Formula; Space group; System; Theory; Remark; Result; experimental value
tetragonal Co3NbSi2; P4/mmm; -; DFT-LDA; doubtful: it includes the strain energy of another functional's geometry; ΔHf -0.6 eV/atom; -
cubic WC; F-43m; -; BEEF-vdW; -; "mean density of states in a window of roughly ±0.2 eV centred on EF 0.567 states/eV per atom; mean Fermi velocity ⟨vF⟩ 4.135 10⁵ m/s; energy per atom referenced to the P4/nmm structure 270.9 meV per atom"; -
rhombohedral TiSHCl; R3m; -; r2SCAN meta-GGA; -; calculated VBM–CBM gap 1.5 eV; -
tetragonal NiMnP; P4/nmm; -; MACE-MPA-0 (machine-learned potential); -; ΔHf -0.5 eV/atom; -
rhombohedral ordered Cd0.8Hg0.2Se0.4Te0.6; R3m; P = 1 GPa; HSE06 hybrid DFT; -; volume per atom 32 A^3/atom; -
cubic NbSrS3; Pm-3m; -; MACE-MPA-0 (machine-learned potential); -; volume per atom 23 A^3/atom; -
tetragonal PbS; I4/mmm; -; rev-vdW-DF2; -; "Hill shear modulus 31.69 GPa; aggregate Young's modulus Y (VRH) 80.17 GPa"; "PbS (galena, Fm-3m): shear modulus 31.9 GPa (298 K, isotropic average); PbS (rock salt, Fm-3m): Young's modulus 70.2 GPa (ultrasonic sound velocity)"
tetragonal PtLuSi; I41md; -; r2SCAN meta-GGA; -; mean density of states in a window of roughly ±0.2 eV centred on EF 0.482 states/eV per atom; -
trigonal InBN2; P3m1; constrained to the GaBN2 lattice; G0W0+BSE; -; n at 589 nm including e–h interaction 2.535; -
tetragonal RhPtW6; P4/mmm; P = 3 GPa; GGA-PBEsol; -; mean density of states in a window of roughly ±0.2 eV centred on EF 0.871 states/eV per atom; -
triclinic ordered Ir2Te1.25S1.75; P1; ε_biax = +2.4% in the (001) plane; LAK; -; "strong optical absorption onset E_onset at 10 μm⁻¹ 1.100 eV; reflectance R at λ = 589 nm 47.33 %; refractive index at 589 nm 4.016; extinction coefficient at 589 nm 2.311; refractive index at 193 nm 1.719; extinction coefficient at 193 nm 2.082"; -
tetragonal ordered Hf0.5Zr0.5GeO4; P-42m; -; WC; -; calculated VBM–CBM gap 1.1 eV; -
monoclinic CuLiK4AsSb; Cm; -; HSE06 hybrid DFT; -; calculated smallest valence-to-conduction band gap at the same k-point 1.853 eV; -
FePdSb; P4/nmm; spins up-up-down-down; DFT-LDA; -; magnetic moment 0.0 μB/atom; -
A15 RhCr3; Pm-3n; ε_biax = -0.5% in the (001) plane; r²SCAN+SOC; -; "mean density of states in a window of roughly ±0.2 eV centred on EF 1.476 states/eV per atom; strain-induced change in total energy 1.024 meV per atom; average of the two in-plane principal stresses (tension taken as positive) -2.705 GPa"; -
VFe5; Cmmm; -; PET-OMat-S (machine-learned potential); -; bulk modulus 160 GPa; -